Simulation summary

| Compound | Space group | Case | measured | Method | Remark | Result |
|---|---|---|---|---|---|---|
| Ti3NiSi4 | Pm, #6 | biaxial ε_∥ = +0.75%, (001) plane | - | AM05 | - | average DOS within approximately ±0.2 eV of the Fermi level 0.490 states/eV per atom |
| Pd2GeSi | Pmn21 | - | - | PBEsol | - | average DOS within approximately ±0.2 eV of the Fermi level 0.306 states/eV per atom |
| Ti | P6/mmm | +1% uniaxial strain along [11-20], other dimensions held | - | PBE | - | average DOS within approximately ±0.2 eV of the Fermi level 0.986 states/eV per atom; average electron speed at the Fermi level 2.142 10⁵ m/s; strain-induced change in total energy 1.019 meV per atom; applied uniaxial stress (σ > 0 for tension) 1.920 GPa |
| strontium manganese trioxide | Pm-3m, #221 | - | - | LDA | not the ground state; doubtful | average DOS within approximately ±0.2 eV of the Fermi level 0.388 states/eV per atom; spin polarization ratio near the Fermi energy 80.59 % |
| InAsS4 | - | 2D form, under an in-plane biaxial strain of +1% | - | revPBE | doubtful: the average over energy may be far from the value at the Fermi level itself, and can even change the other way | average DOS within approximately ±0.2 eV of the Fermi level 0.410 states/eV per atom |
| HfNb2MoN4 | P2/m, #10 | - | - | PBE | - | average DOS within approximately ±0.2 eV of the Fermi level 0.268 states/eV per atom |
| TiNb | Cmmm | +3% biaxial strain in the (010) plane, other dimensions held | - | PBE | - | average DOS within approximately ±0.2 eV of the Fermi level 1.871 states/eV per atom; average electron speed at the Fermi level 3.324 10⁵ m/s; strain-induced change in total energy 25.28 meV per atom; average in-plane stress (tensile positive) 7.858 GPa |
| Ag6AlAs | Pmm2, #25 | - | - | r2SCAN+rVV10 | - | average DOS within approximately ±0.2 eV of the Fermi level 0.259 states/eV per atom |
| CuCdSi | Fmmm, #69 | - | - | PBE | - | average DOS within approximately ±0.2 eV of the Fermi level 0.329 states/eV per atom |
| face-centered tetragonal indium metal | - | - | C11 = 44.5 GPa (single crystal, 293 K), C12 = 40 GPa (single crystal), C13 = 41.51 GPa (tetragonal, single crystal, 300 K, adiabatic), C33 = 44.4 GPa (single crystal, 293 K) | PBE | - | average DOS within approximately ±0.2 eV of the Fermi level 0.454 states/eV per atom; average electron speed at the Fermi level 14.52 10⁵ m/s; elastic tensor component C11 42.39 GPa; elastic tensor component C12 31.51 GPa; elastic tensor component C13 34.23 GPa; elastic tensor component C33 40.23 GPa |
| AgAu2Sn | Pmm2, #25 | +2.4% [010] uniaxial strain | - | r2SCAN+rVV10 | - | average DOS within approximately ±0.2 eV of the Fermi level 0.279 states/eV per atom |
| NbW2CN2 | P-6m2 | +2.4% uniaxial strain along [0001] | - | LDA (VWN) | - | average DOS within approximately ±0.2 eV of the Fermi level 0.305 states/eV per atom |
| Pd3Pt3Si2 | Pmmm, #47 | - | - | PBE | - | average DOS within approximately ±0.2 eV of the Fermi level 0.319 states/eV per atom |
| Ti3Sn | Pm-3m, #221 | - | - | PBEsol | - | average DOS within approximately ±0.2 eV of the Fermi level 1.424 states/eV per atom; average electron speed at the Fermi level 1.873 10⁵ m/s |
| TiAgAl2 | P4/mmm, #123 | pressurized to 1.5 GPa | - | revPBE | - | average DOS within approximately ±0.2 eV of the Fermi level 0.490 states/eV per atom; average electron speed at the Fermi level 4.523 10⁵ m/s |
| Co2Ni2SbAs3 | Pmm2 | at 20 GPa | - | WC | - | average DOS within approximately ±0.2 eV of the Fermi level 0.525 states/eV per atom |